Computed values

Within r²SCAN, monoclinic CaCoAlO4 [P21/m, no. 11] is found to have a theoretical density of 4.21 g/cm3.